First-principles data

* C$_{10}$H$_{13}$BrO$_{4}$S (P$\bar{1}$): r²SCAN+rVV10 NN C–H separation 1.08 Å, NN C–O separation 1.21 Å, shortest C–C distance 1.33 Å, NN O–S separation 1.44 Å, NN C–Br separation 2.01 Å